{"compound": "Na2SrTa2Te7", "space_group": "#139", "method": "GGA-PBEsol", "crystal density [g/cm3]": 5.627, "average distance from each atom to its closest neighbor [angstrom]": 2.865, "a-axis length [angstrom]": 5.444, "lattice constant c [angstrom]": 27.66, "average distance from the Na site to its 6 nearest neighbors [angstrom]": 3.330}
{"compound": "Li6Mg5Al", "space_group": "P3m1", "method": "GGA-PBE", "crystal density [g/cm3]": 1.316, "average distance from each atom to its closest neighbor [angstrom]": 2.885, "a-axis length [angstrom]": 4.817, "lattice constant c [angstrom]": 11.94, "mean radius of the first coordination shell around the magnesium site [angstrom]": 3.107}
{"compound": "CuPtSb", "space_group": "F-43m", "method": "GGA-PBE", "crystal density [g/cm3]": 10.86, "average distance from each atom to its closest neighbor [angstrom]": 2.663, "a-axis length [angstrom]": 6.151, "average distance from the Cu site to its 4 nearest neighbors [angstrom]": 2.663}
{"compound": "Ga3AlSb4", "space_group": "#8", "system": "Cm-type order, 46% pairs of dissimilar atoms", "method": "GGA-PBEsol", "crystal density [g/cm3]": 5.237, "average distance from each atom to its closest neighbor [angstrom]": 2.645, "a-axis length [angstrom]": 14.22, "b [angstrom]": 8.629, "lattice constant c [angstrom]": 10.32, "angle β between the conventional lattice vectors a and c [deg]": 133.6}
{"compound": "Ti4S7Se", "space_group": "Pm", "method": "PBE+D3(BJ)", "crystal density [g/cm3]": 3.645, "average distance from each atom to its closest neighbor [angstrom]": 2.414, "a-axis length [angstrom]": 5.840, "b [angstrom]": 3.371, "lattice constant c [angstrom]": 11.45, "angle β between the conventional lattice vectors a and c [deg]": 90.01}
{"compound": "ScAlN2", "space_group": "Pna21", "method": "GGA-PBE", "crystal density [g/cm3]": 3.361, "average distance from each atom to its closest neighbor [angstrom]": 1.949, "a-axis length [angstrom]": 5.794, "b [angstrom]": 6.797, "lattice constant c [angstrom]": 5.016, "shortest Al nearest-neighbor distance [angstrom]": 1.895}
{"compound": "gallium nitride (GaN)", "space_group": "#194", "method": "rev-vdW-DF2", "crystal density [g/cm3]": 4.397, "average distance from each atom to its closest neighbor [angstrom]": 1.849, "a-axis length [angstrom]": 3.203, "lattice constant c [angstrom]": 7.118, "average distance from the Ga site to its 3 nearest neighbors [angstrom]": 1.849, "measured": "GaN (zincblende, wurtzite): density 6.1 g/cm³ (300 K)"}
{"compound": "In3Au5O4", "space_group": "#12", "method": "GGA-PBEsol", "crystal density [g/cm3]": 10.12, "average distance from each atom to its closest neighbor [angstrom]": 2.120, "a-axis length [angstrom]": 10.68, "b [angstrom]": 6.257, "lattice constant c [angstrom]": 8.090, "angle β between the conventional lattice vectors a and c [deg]": 122.3}
{"compound": "BaPbSn2O6", "space_group": "#107", "method": "GGA-PBEsol", "crystal density [g/cm3]": 8.051, "average distance from each atom to its closest neighbor [angstrom]": 2.181, "a-axis length [angstrom]": 5.823, "lattice constant c [angstrom]": 8.249, "average distance from the Sn site to its 5 nearest neighbors [angstrom]": 2.058}
{"compound": "gold (Au)", "space_group": "#225", "method": "GGA-PBEsol", "crystal density [g/cm3]": 18.94, "average distance from each atom to its closest neighbor [angstrom]": 2.901, "a-axis length [angstrom]": 4.103, "average distance from the Au site to its 12 nearest neighbors [angstrom]": 2.901, "measured": "density 19.3 g/cm³ (pure), a = 4.07 Å (face-centered cubic, 293 K, printed as angstrom, possibly old kX scale)"}
{"compound": "GaB5N4P2", "space_group": "Amm2", "method": "r2SCAN+D3(BJ)", "crystal density [g/cm3]": 2.757, "average distance from each atom to its closest neighbor [angstrom]": 1.562, "a-axis length [angstrom]": 6.036, "b [angstrom]": 2.787, "lattice constant c [angstrom]": 17.31, "average distance from the Ga site to its 2 nearest neighbors [angstrom]": 1.776}
{"compound": "InAlAs2", "space_group": "Pmn21", "method": "GGA-PBEsol", "crystal density [g/cm3]": 4.778, "average distance from each atom to its closest neighbor [angstrom]": 2.496, "a-axis length [angstrom]": 4.151, "b [angstrom]": 7.181, "lattice constant c [angstrom]": 6.800, "mean radius of the first coordination shell around the arsenic site [angstrom]": 2.511}